First-principles data

With r²SCAN, we obtain for HfZrSn2O8 [Pmm2] a calculated band gap of 3.6 eV.

Calculations on a (11-20)-oriented Al₄HgNi surface [#166] (8.3 Å film) with PBEsol yield a work function of 4.5 eV.